DFT results

Within r²SCAN-D4//ωB97X-D3(BJ), the gas-phase dissociative ionization e⁻ + MoCp2Cl → MoCpCl⁺ + Cp + 2 e⁻ (remark: not checked against measurements) is found to have a 0 K thermochemical threshold energy of 9.90 eV.

interstitial H near the interface of amorphous Al2O3 on amorphous In3GaZn2O8 (2.3 Å into the amorphous Al2O3 from interface 1, bonded to 1 O at charge +1, bonded to 1 Ga + 1 In at charge -1) was studied in HSE (remark: one site in one model), where its net spin moment of the cell at charge +1 equals 0.00 μ_B, its length of the shortest bond formed by the H atom, with O, charge state +1 equals 0.956 Å and its IAO partial charge on H (charge state +1) equals 0.39 e.

Within RPBE + transition-state theory with a kT/h prefactor, trivalent Si center back-bonded to two Si atoms and one O atom near the Si(001)/HfO$_2$ interface (0.6 Å into the Si from interface 2, the lower (001) face of Si against HfO2, total charge 0, reaction: Si-H + H′2 → Si-H′ + HH′) (remark: one path at one site in one model; the products have a lower arrangement; the same calculation in HSE06 missed its lab check) is found to have a decadic logarithm of the ZPVE-corrected rate constant of the reverse reaction in s⁻¹ at 125 °C of -0.5 and a decadic logarithm of the ZPVE-corrected rate constant of the reverse reaction in s⁻¹ at 400 °C of 5.2.

Within r²SCAN, a single interstitial Zn atom in a-SiO$_2$ (charge state 0, averaged over the lowest-energy site in each cell) (remark: a learned potential made the glass) is found to have a net atomic charge of Zn from Bader analysis of 0.08 e and a net spin magnetization of 0 μ_B.

the aqueous equilibrium [VO2(OH)2]⁻ + C3H4O4 ⇌ [VO2(C3H2O4)(H2O)]⁻ + H2O (ligand, in any protonation state: malonate) was studied in ωB97M-V/SMD//B3LYP-D4 with 12 explicit outer waters plus a DLPNO-CCSD(T) correction found without them (remark: not checked against measurements, and ωB97M-V/SMD's mean absolute error on binding constants is 1.8 log units; a large T1 diagnostic), where its log K$_{eq}$ at 25 °C equals 5.0.

ZrO$_2$ + 3.12 at.% C (cation basis), orthorhombic Pbca, antipolar (zero external stress, random alloy modelled by one Zr$_{31}$CO$_{64}$ SQS) was studied in r²SCAN+rVV10, where its mean atomic charge of C from Bader analysis equals 2.36 e, its mean atomic charge of Zr from Bader analysis equals 2.69 e and its mean atomic charge of O from Bader analysis equals -1.34 e.

monoclinic (P21/c) Hf0.5Zr0.5O2 with Y on 12.5% of the cation sites and compensating vacancies on 3.12% of the O sites (stress-free, one quasi-random Hf14Zr14Y4O62 cell) was studied in r²SCAN+rVV10 (remark: not checked against measurements), where its energy referenced to the polar Pca21 structure equals -14.2 meV per formula unit.

Within HSE, zinc at an interstitial site in baddeleyite (zirconium oxide) (at the energy minimum of the migration path) (remark: a rival form or path lies close; not checked against measurements) is found to have a minimum eigenvalue of the elastic dipole tensor P(q = +2), electron chemical potential at the VBM (positive for a defect that expands the host) of 0.6 eV, a middle principal elastic dipole moment at charge +2, Fermi level at VBM (sign convention: positive expands the crystal) of 10.8 eV and a largest eigenvalue of the defect force-dipole tensor at charge +2, with the Fermi level at the valence band edge (positive when the defect expands the lattice) of 16.9 eV.

Within r²SCAN+rVV10, initially clean rutile TiO$_2$(110) with 2.6 adsorbed HBr molecules per nm² (1.15 nm² slab cell) (remark: from a provisional projection; sensitive to the slab's thickness) is found to have an avg. ICOHP (O–Ti back bonds, intact), before modification, surface O binding 1 added H of -6.06 eV and a mean ICOHP of remaining oxygen–titanium back bonds after the modification at surface O attached to 1 added H of -3.71 eV.

1,3-cyclohexadiene on the Ir(211) surface (chd: 1,3-cyclohexadiene) was studied in rev-vdW-DF2, where its vibrational zero-point energy change accompanying adsorption equals 0.03 eV, its total net Bader charge summed over the adsorbate atoms equals -0.03 e, its ΔΦ upon adsorption (1 adsorbate per 1.09 nm²) equals -0.94 eV and its highest-frequency harmonic mode of the adsorbate equals 3063 cm-1.

La2Ni2In (space group Pbam) (r2SCAN structure, axes c < a < b) was studied in r²SCAN, where its a-axis ρ₀λ figure of merit in the constant-mean-free-path approximation equals 32.3 ×10⁻¹⁶ Ω m², its product of bulk resistivity and electron mean free path for current along b, with constant mean free path equals 24.1 ×10⁻¹⁶ Ω m², its c-axis ρ₀λ figure of merit in the constant-mean-free-path approximation equals 14.9 ×10⁻¹⁶ Ω m² and its resistivity × mean free path (constant MFP, based on direction-averaged conductivity) equals 21.5 ×10⁻¹⁶ Ω m².

Within r²SCAN with HSE06 band edges, Na on La's site in hexagonal La2O3 (space group P-3m1) (remark: a further charge may be stable) is found to have a most positive stable charge of 0.00 e and a q$_{min}$ (lowest stable charge state) of -2 e.

gaseous IrCl3(OH) (name: trichloro(hydroxo)iridium) was studied in ωB97M-V//ωB97X-D3(BJ) (remark: not checked against measurements; spin-contaminated), where its vertical IP equals 10.63 eV.

Al(CH$_3$)$_3$(ads) → Al(CH$_3$)$_2$(ads) + CH$_3$(ads) on Mo(321) was studied in r²SCAN+rVV10//rev-vdW-DF2 (remark: this method puts whole depositions too far uphill), where its Δ$_r$E for separately adsorbed species equals -0.79 eV.

the reaction CCHCHCHC* → CHCHCHC* + C* on Ni/Si-terminated NiSi(010) (axes b < a < c) was studied in RPBE//rev-vdW-DF2 (remark: the surface itself rearranges), where its activation barrier relative to the adsorbed reactant equals 1.52 eV.

An O atom (neighbours Ga at 1.81 Å (which has 4 O), Zn at 2.03 Å (5 O), Zn at 2.03 Å (5 O), In at 2.49 Å (6 O)) in a-InGaZnO (In:Ga:Zn = 1:3:6) (no defects, quench #4) was studied in LAK ΔSCF on r²SCAN geometries (remark: not checked against measurements; a learned potential made the glass), where its E$_B$(O 1s) − ⟨E$_B$(O 1s, defect-free film)⟩ equals -0.27 eV.

wurtzite GaN with In on 33.3% of the cation sites ((0001) film at +2% biaxial strain, one quasi-random Ga32In16N48 cell) was studied in r²SCAN (remark: not checked against measurements), where its unit-cell parameter a equals 3.370 Å and its c-axis lattice constant equals 5.297 Å.

Within CCSD(T)//ωB97X-D3(BJ), the gas-phase dissociative electron attachment e⁻ + SbH2(SMe) → SbH(SMe) + H⁻ (remark: not checked against measurements) is found to have a 0 K thermochemical threshold energy of 1.93 eV.

Within r²SCAN, SiO2 (space group P3121) (α-quartz structure, in biaxial tension in (11-20), equal strains in the plane, free along its normal) is found to have a biaxial modulus in the linear elastic regime of 105 GPa.

the reaction CoH(PF2)* → Co(PF2)* + H* on Al/Co-terminated CoAl(110) was studied in harmonic transition-state theory on r²SCAN+rVV10//rev-vdW-DF2 (remark: the same calculation in rev-vdW-DF2 missed its lab check on barriers; the energy of spin polarization is rev-vdW-DF2's; may be too high, as its change with spin is borrowed; the slab's lower magnetic state isn't used), where its log10 of the rate constant of the forward reaction in s⁻¹ at 200 °C equals 12.4, its log10 of the rate constant of the forward reaction in s⁻¹ at 300 °C equals 12.5, its log10 of the rate constant of the forward reaction in s⁻¹ at 400 °C equals 12.6 and its log10 of the reverse rate constant in s⁻¹ at 300 °C, per site at unit coverages equals 11.3.

The reaction Se-Se + HF → Se-F + H-Se of one molecule with one Se-Se bond in non-crystalline GeSe$_2$ (at one 2.41 Å bond picked for a low transition state and for a low product, with the attacked Se bonded to 1 Ge and 1 Se, and the leaving Se to 1 Ge and 1 Se at an angle of 86° to the bond) was studied in r²SCAN on r²SCAN+rVV10 geometries (remark: barely checked against measurements; a learned potential made the glass; probably about 0.2 eV too low, to judge by coupled cluster on molecules), where its saddle-point energy (isolated molecule + pristine glass taken as zero) equals 1.01 eV and its ΔE‡ relative to the molecule's lowest minimum beside the bond equals 1.42 eV.

A C atom (bonded to 3 H and N; one of 2 alike) of intact adsorbed 1,3-dimethylimidazol-2-ylidene on 1 ML H(fcc)/Ru(0001) (areal coverage of 0.99 per square nanometer) was studied in RPBE ΔSCF on r²SCAN+rVV10 geometries (remark: not checked against measurements; at best metastable, as a reacted form is lower; the hole is probably overscreened in this small cell), where its core-level C 1s binding-energy shift (relative to C bonded to 3 H and N in gaseous IMe, after adding the adsorbate-free surface's work function) equals -0.63 eV.

dissociation of adsorbed CHC into C2* and H* on Si-terminated Mo$_3$Si(110) was studied in optB88-vdW//rev-vdW-DF2 (remark: the same calculation in rev-vdW-DF2 missed its lab check), where its activation barrier relative to the adsorbed reactant equals 0.98 eV.

Within ωB97X-D3(BJ), gaseous Nb(NtBu)(OH)3⁺ (doublet, cation of: (tert-butylimido)trihydroxoniobium) is found to have a d(Nb–N) of 1.865 Å, a min. Nb-O distance (centre to ligand) of 1.833 Å, a longest Nb–O distance from the central atom to a ligand of 1.846 Å, a min ∠N-Nb-O of 107 °, a widest N–Nb–O angle of 110 ° and an O-Nb-O bond angle (min.) of 108 °.

wurtzite Zn0.67Mg0.33O with Sn on 4.17% of the cation sites and compensating vacancies on 4.17% of the cation sites (stress-free, one quasi-random Zn28Mg16Sn2O48 cell) was studied in DFT-LDA (remark: not checked against measurements; functionals disagree widely), where its electromechanical coupling coefficient k_t² equals 24.0 %.

Within r²SCAN-D4//ωB97X-D3(BJ), the gas-phase dissociative ionization e⁻ + ZnCpEt → ZnEt + Cp⁺ + 2 e⁻ (remark: not checked against measurements) is found to have a 0 K thermochemical threshold energy of 11.08 eV.

Within PBE0-D3(BJ)//ωB97X-D3(BJ), the reactant complex of the gas-phase reaction WF6 + Si(NH2)4 → W(NH2)F5 + SiF(NH2)3 (singlet; second reactant: a molecular model of an amino group; surface modeled: silicon nitride) (remark: not checked against measurements) is found to have an enthalpy relative to the separated reactants at 298 K of -47.1 kJ/mol.

Ca/Ge co-substituted wurtzite GaN with cation-site fractions of 8.33% Ca and 8.33% Ge (zero stress, single Ga$_{40}$Ca$_4$Ge$_4$N$_{48}$ SQS, homogeneous polarization switching via the nonpolar h-BN-like phase) was studied in r²SCAN+rVV10 (remark: this method missed its lab check; real films switch at far lower fields), where its intrinsic E$_c$ from the steepest slope of the path (forward) equals 41.2 MV/cm and its E$_c$,int from the path's maximum slope, backward direction equals 41.1 MV/cm.

Within rev-vdW-DF2, CH3Cl adsorbed on Co(0001) (remark: this method missed its lab check) is found to have a binding energy to the surface (negative if bound) of -0.47 eV and a reaction energy to form it from the gases CH$_4$, HCl and H$_2$ of 0.38 eV.

Within B2GP-PLYP-D3(BJ)//ωB97X-D3(BJ), the reaction Si$_2$H$_3$(g) + e⁻ → SiH$_2$Si⁻(g) + H(g) (parent molecule: disilenyl radical) (remark: not checked against measurements) is found to have a 0 K thermochemical threshold energy of 0.98 eV.

Within ωB97M-V//r²SCAN+rVV10, AlMe2Cl adsorbed on β-Si3N4(0001) with 6.0 Si-H and 6.0 NH per nm² (non-dissociative adsorption, θ = 0.67 nm⁻²) (remark: not checked against measurements; counts from the monomer, though the vapour can be largely dimers) is found to have a ΔE$_{ads}$ (negative means binding) of -1.21 eV.

the reaction CH3F* → CH3* + F* on Al/Rh-terminated RhAl(110) was studied in harmonic transition-state theory on r²SCAN+rVV10//rev-vdW-DF2 (remark: the same calculation in rev-vdW-DF2 missed its lab check on barriers), where its log10 of the rate constant of the forward reaction in s⁻¹ at 200 °C equals 5.9, its log10 of the rate constant of the forward reaction in s⁻¹ at 300 °C equals 7.2, its log10 of the rate constant of the forward reaction in s⁻¹ at 400 °C equals 8.2, its log10 of the reverse rate constant in s⁻¹ at 300 °C, per site at unit coverages equals -4.5 and its log10 of the reactive sticking coefficient at 300 °C equals -4.9.